Calculated properties

P21/c monoclinic phase of ZrO2 with Ge dopants occupying 6.25% of cation sites, clamped to the polar phase's (111) plane at -1% biaxial strain, in its own lowest orientation, one quasi-random Zr30Ge2O64 cell by r2SCAN+rVV10 (remark: the monoclinic phase is strongly distorted) => Z*(Ge), mean 4.41 e, Z*(Zr), mean 5.32 e, Z*(O), mean -2.63 e
dissociative (e,2e) reaction of gas-phase VO(OH) leading to neutral V(OH) and the O⁺ ion by PBE0-D3(BJ)//ωB97X-D3(BJ) (remark: not checked against measurements) => thermodynamic energy threshold E_thr at 0 K 19.97 eV
amorphous Al2O3 with 7.2 OH/nm², reaction O-H* + Mo(PhEt)2 → O-Mo(PhEt)(PhEt·H)* (Mo(PhEt)2 = bis(ethylbenzene)molybdenum) at a full inhibitor layer of bis(dimethylamino)dimethylsilane (bound by SiMe2(NMe2)2 + H* → SiC4H12N* + C2H7N; 1.8 per nm²), 1.11 nm² cell by r2SCAN+rVV10 (remark: not checked against measurements; a spectator ligand has slipped on or left its metal; an unconfirmed saddle; crowded by its periodic images; one patch of a glass that a learned potential made; the slab has a lower form) => surface reaction barrier starting from the adsorbed state 3.21 eV
the gas-phase dissociation MgI(OH) → Mg(OH) + I by ωB97M-V//ωB97X-D3(BJ) (remark: not checked against measurements) => dissociation energy at 0 K 3.46 eV
vacancy of Te beside a vacancy of Te across the layer in free-standing monolayer 2H-MoTe2 by dielectric-dependent range-separated hybrid r2SCAN => charge state with the lowest formation energy at midgap EF 0.00 e, highest thermodynamically stable charge state 0.00 e, most negative stable charge state -1 e
gas-phase ion-pair formation e⁻ + AlH(SMe) → AlH⁺ + SMe⁻ + e⁻ by ωB97M-V//ωB97X-D3(BJ) (remark: not checked against measurements) => thermodynamic energy threshold E_thr at 0 K 8.63 eV
amorphous SiOₓ with x = 1.75 (modelled as Si40O70), reaction Si-Si + HF → Si-F + H-Si of one molecule with one Si-Si bond, at one 2.32 Å bond picked as typical, with the attacked Si bonded to 3 O and 1 Si, and the leaving Si to 2 O and 2 Si at angles of 106°, 106° and 117° to the bond, at the transition state by r2SCAN+rVV10 (remark: the glass is a bond-switching model; other bonds change too) => imag. freq. (rest of host fixed) 893 cm^-1, separation between the attacked Si and the departing Si 2.66 angstrom, distance between the attacked Si and the F of the molecule 2.10 angstrom, distance of the transferred hydrogen atom from the molecule's fluorine atom 1.28 angstrom, distance d(Si–H) between the leaving and transferred atoms 1.72 angstrom
AlCl3 on amorphous SiO2 with 2.1 trimethylsiloxy (OSiMe3) and 2.1 OH groups per nm², coverage 0.69 per nm², intact by HSE06-D3//r2SCAN+rVV10 (remark: not checked against measurements; distant slab atoms move, so it may depend on the cell's size; one small patch, and a learned potential made the glass; counts from the monomer, though the vapour can be largely dimers; the surface is metastable, as it has a lower form) => electronic adsorption energy ΔE_ads, exothermic negative -1.77 eV
gas-phase dissociative electron attachment e⁻ + V(OiPr)3 → V(OiPr)2⁻ + OiPr by ωB97M-V//ωB97X-D3(BJ) (remark: not checked against measurements) => thermodynamic energy threshold E_thr at 0 K 3.07 eV
gaseous MoF3 by r2SCAN-D4//PBE0-D3(BJ) => BS-doublet energy relative to the quartet state 52.3 kJ/mol
tetragonal polymorph of ZrO2 (P42/nmc) with 6.25% of its cation sites taken by Y and 6.25% by Ta, clamped to the polar phase's (001) plane at 0% biaxial strain, in its own lowest orientation, one quasi-random Zr28Y2Ta2O64 cell by DFT (LDA) (remark: not checked against measurements) => shortest edge length of the pseudo-cubic unit cell 5.024 angstrom, bpc (apc ≤ bpc ≤ cpc) 5.029 angstrom, longest edge of the pseudocubic cell 5.216 angstrom
gaseous Si(OtBu)3, name: tris(tert-butoxo)silicon by ωB97X-D3(BJ) => Si–O interatomic distance (central atom to ligand) 1.642 angstrom, angle O-Si-O 108 deg
tetragonal (P42/nmc) ZrO2 with Sn on 6.25% of the cation sites and uncompensated vacancies on 3.12% of the O sites, stress-free, one quasi-random Zr30Sn2O62 cell by HSE06 on r2SCAN+rVV10 geometries (remark: not checked against measurements) => highest occupied state relative to that of the ferroelectric Pca2_1 phase (anion alignment) 0.15 eV, anion-aligned conduction band edge, with the polar Pca21 phase's conduction band edge as zero 0.52 eV
Cl-decorated Si dangling-bond defect (two Si-Si back bonds, one Si-O back bond) close to the Si(001)-Al2O3 interface, 0.6 Å into the Si from interface 2, the lower (001) face of Si against Al2O3 by hybrid DFT (HSE06) (remark: one site in one model; shallow levels aren't counted; a lower structure may be missing) => defect charge stable across the Si bandgap 0.00 e
a vacancy of O at the 180° domain wall on (110) in polar orthorhombic (Pca21) Hf0.5Zr0.5O2, with the tetragonal pattern reversed and the polar layers in register, cations ordered in planes that alternate along c, charge +2, defect at (0.25, 0.25, 0.25) of the non-polar parent's cell, 4-fold O site, one defect per 74 Å² of wall, wall moving with oxygen crossing the cation plane by r2SCAN on r2SCAN+rVV10 geometries (remark: not checked against measurements; depends on the cell's width; a lower path may be missing; uncorrected for its images' field, which can attract the wall) => easier-direction activation barrier for a domain-wall step across the defect 0.518 eV, activation energy for the domain wall to step through the defect (harder direction) 0.537 eV, overall DW propagation barrier across the defect site (easier direction) 0.518 eV, maximum cumulative energy rise as the domain wall passes the defect, harder direction 0.537 eV
gas-phase ion-pair formation e⁻ + TiCl4(PMe3) → TiCl3(PMe3)⁺ + Cl⁻ + e⁻ by ωB97M-V//ωB97X-D3(BJ) (remark: not checked against measurements) => thermodynamic energy threshold E_thr at 0 K 6.54 eV
monoclinic HfO2 in P21/c, N on O's site next to N on O's site, charge +2, at a 3-fold site of O, C1 symmetry by RPBE at r2SCAN's lattice (remark: the ground state's spin is unsure) => N-N bond distance at the defect site 1.276 angstrom
amorphous In-Ga-Zn oxide (In:Ga:Zn = 3:2:1), O atom (bonded to 3 In; 2.87 Å from the defect) at an O vacancy (charge 0; the missing O was bonded to 3 In and 1 Ga; nearest metals Ga at 1.4 Å, In at 1.8 Å, In at 2.3 Å, In at 2.9 Å and Ga at 3.7 Å) by DFT (r2SCAN) (remark: such values missed their lab check; a learned potential made the glass; the structure isn't a minimum in HSE06) => C_Q (e²qQ/h) of ¹⁷O 5.74 MHz, asymmetry parameter of the nuclear quadrupole interaction 0.35
gas-phase ion-pair formation e⁻ + CuCp(OH) → CuCp⁺ + OH⁻ + e⁻ by PBE0-D3(BJ)//ωB97X-D3(BJ) (remark: not checked against measurements; the double hybrid and the other functionals disagree) => thermodynamic energy threshold E_thr at 0 K 8.83 eV
gas-phase dissociation GaMe2(vinyl)⁺ → GaMe2⁺ + C2H3 by ωB97M-V//ωB97X-D3(BJ) (remark: not checked against measurements) => 0 K dissociation energy 0.85 eV
cleavage of a bond to H in SiH3N(C(CH3)(NCH3))(CH3)* forming SiH2N(C(CH3)(NCH3))(CH3)* and H* on NiSi(111) terminated by a mixed Ni/Si layer by optB88-vdW//rev-vdW-DF2 (remark: the same calculation in rev-vdW-DF2 missed its lab check; the barrier may be too low, as DFT didn't follow the whole path; it probably has a faster way to split) => ETS − EIS, with the adsorbed reactant as initial state 0.12 eV, Ea,app (from the gas-phase reactant) -2.17 eV
loss of one H atom from adsorbed AlH3Cl to the surface, forming AlH2Cl* and H*, on Al-terminated CuAl2(001) (θ phase) by optB88-vdW//rev-vdW-DF2 (remark: the same calculation in rev-vdW-DF2 missed its lab check) => ETS − EIS, with the adsorbed reactant as initial state 0.51 eV
gaseous YCl3(SMe2), name: trichloro(dimethyl sulfide)yttrium by ωB97M-V//ωB97X-D3(BJ) (remark: not checked against measurements; spin-contaminated; not a one-electron transition, so may not be a spectrum's first strong band) => VDE of the anion (dissociated into weakly bound fragments) 4.87 eV
isolated neutral Cs–Au atom pair, lowest electronic state found, relative to the separate atoms by scalar-relativistic Hartree-Fock (remark: not checked against measurements) => interatomic potential energy U(r) at r = 0.9 Å 579.9 eV, interatomic potential energy U(r) at r = 1 Å 366.9 eV, interatomic potential energy U(r) at r = 1.1 Å 233.6 eV, interatomic potential energy U(r) at r = 1.2 Å 150.6 eV, interatomic potential energy U(r) at r = 1.3 Å 98.35 eV, interatomic potential energy U(r) at r = 1.4 Å 65.01 eV
Σ97 (5 5 12)[1-10] symmetric tilt grain boundary in bcc Mo by DFT (r2SCAN) (remark: this method missed its lab check) => excess energy of the grain boundary per unit area 1.678 J m-2, interfacial excess volume per unit area 0.21 angstrom
non-crystalline In–Ga–Zn oxide with [In]:[Ga]:[Zn] = 4:1:1, O vacancy holding one H (charge 0; as H on metal; the missing O was bonded to 3 In and 1 Zn; nearest metals In at 1.9 Å, Ga at 1.9 Å, In at 2.5 Å, In at 3.0 Å and Zn at 3.0 Å) by HSE06 on r2SCAN geometries (remark: not checked against measurements; a learned potential made the glass; the structure isn't a minimum in HSE06; it may ionize in a larger cell; this form is never the stable one in HSE06) => second-moment width √M2 of the full In, Ga and H ESR hyperfine envelope 143.1 mT, RMS field spread σB of the whole In, Ga and H EPR hyperfine pattern about its center of gravity (largest single-nucleus contribution excluded) 45.6 mT, fractional spin participation ratio in a supercell of approximately 170 atoms 0.049
amorphous InGaZnO4 with 6.9 OH groups/nm², C atom (in C6H15O3Si; bonded to 3 H and C; one of 3 alike) of the adsorbed product of the step O-H* + Si(OEt)4 → O-Si(OEt)3* + EtOH, coverage 0.86 per nm² by PBEsol ΔSCF on r2SCAN+rVV10 geometries (remark: not checked against measurements; one small patch, and a learned potential made the glass; the surface is metastable, as it has a lower form; the product may have lower forms) => core-level C 1s binding-energy shift (relative to C bonded to 3 H and C in gaseous Si(OEt)4) -0.79 eV
substrate-free Hf0.5Zr0.5O2 film 6 cation layers thick, cut parallel to the (110) plane of the tetragonal P42/nmc crystal, indexed on a 3.6 × 3.6 × 5.2 Å cell, Hf and Zr in alternate planes, with 2 × (O replaced by NH) on each face per 26 Å² cell by one-shot HSE06 on r2SCAN+rVV10 orbitals and geometries (remark: not checked against measurements) => energy of the parent bulk crystal relative to the bulk monoclinic (P21/c) phase 125.9 meV per cation
bare W(110), HfCl4 adsorbed on a full inhibitor layer of trichloro(propyl)silane (bound by Si(nPr)Cl3 → SiC3H7* + 3 Cl*; 1.3 per nm²), 1.48 nm² cell by r2SCAN+rVV10 (remark: not checked against measurements) => adsorption energy for molecular (undissociated) adsorption, negative if favourable -1.05 eV
Ru(cyclo[CCHCHCHCH]) adsorbed on Ru(0001) precovered with 3.9 CN per nm², 1.02 nm² cell by r2SCAN+rVV10//rev-vdW-DF2 (remark: the same calculation in rev-vdW-DF2 missed its lab check on clean surfaces; it binds differently on the clean surface) => change in adsorption energy relative to the clean surface (positive = weaker binding) -0.07 eV
amorphous Si3N4 with 4.3 NH2 and 4.3 NH per nm², reaction [C2H3O2]* + Hf(MeCp)2Me(OMe) → Me* + [C2H3O2]Hf(MeCp)2(OMe) (Hf(MeCp)2Me(OMe) = methoxo(methyl)bis(methylcyclopentadienyl)hafnium) at a full inhibitor layer of acetic acid (bound by AcOH + NH2* → C2H3O2* + NH3; 4.3 per nm²), less one molecule per cell,, 1.16 nm² cell by r2SCAN+rVV10 (remark: not checked against measurements; an unconfirmed saddle; its edge-sharing tetrahedra may be unusually reactive; one patch of a glass that a learned potential made; the slab has a lower form) => ETS relative to the separated reactants 1.18 eV, surface reaction barrier starting from the adsorbed state 2.25 eV
HI adsorbed at the Ni-terminated (100) face of δ-Ni2Si, with axes b < a < c by RPBE//rev-vdW-DF2 (remark: the same calculation in rev-vdW-DF2 missed its lab check on binding energies) => Gibbs adsorption energy within the harmonic approximation at 200 °C and 10 Pa 0.73 eV, Gibbs adsorption energy within the harmonic approximation at 300 °C and 10 Pa 0.95 eV, Gibbs adsorption energy within the harmonic approximation at 400 °C and 10 Pa 1.15 eV